Computed values

compound  space group  case  method  volume [Å³/atom]
AlGa₂N₃  P3m1  at 20 GPa  MS-PBEl  10.3